DFT results

rSCAN gives MgAgCu2 (space group #119) a formation enthalpy of 0.0 eV per atom.